Computed values

Formula & Symmetry & System & Method & Lowest optical-branch frequency at the BZ center (negative for an imaginary mode) [cm^-1] \\
\hline
SrCa$_2$NAs & No. 123 & cell parameters taken from SrCa$_2$NSb & GGA-PBEsol & -32.92 \\